Calculated properties

compound  symmetry  case  expt.  theory  remark  result
Zn2SSe  P-4m2  +2.4% biaxial strain in the (001) plane, other dimensions held  -  optB88-vdW  -  strain energy Es 10.46 meV per atom; average in-plane stress (σxx + σyy)/2 (tensile > 0) 3.023 GPa
Fe2Co  P-3m1  +3% biaxial strain in the (0001) plane  -  EAM (force field)  without LO-TO splitting  top zone-centre optical mode 315 1/cm
LaCu₂InO₄  P-3m1  -  -  SevenNet-0 (machine-learned potential)  -  bulk modulus K 100 GPa
Pb₂MnTeO₆  Fm-3m  -  -  PBEsol  not the ground state  volume per atom 13.0 Å³ per atom
TaSe₂  R-3m  +2.25% [1-100]/[11-20] shear strain  -  rVV10  -  mean density of states in a window of roughly ±0.2 eV centred on EF 0.584 states/eV per atom; mean Fermi velocity ⟨vF⟩ 4.660 10⁵ m/s; strain energy Es 1.805 meV per atom; shear stress 1.079 GPa
Al₃GaS₃Se₃  R3  -  -  PBEsol  -  elastic stiffness coefficient c33 156.7 GPa; elastic stiffness coefficient c44 37.70 GPa; ν_VRH 0.289; aggregate compressional wave velocity VP 5.849 km s⁻¹; polycrystalline transverse sound velocity 3.185 km s⁻¹; Debye temperature from elastic constants 397.2 K
L12 PdCu₃  -  1.5 GPa  PdCu3 (Fm-3m) at ambient pressure: band gap = 0 eV (a metal, no gap)  r2SCAN-L  -  calculated band-gap energy 0.00 eV
V₂Pd₈NiRu  C2/m  uniaxially strained by +0.8% along [010]  -  r2SCAN  without LO-TO splitting  top zone-centre optical mode 241 1/cm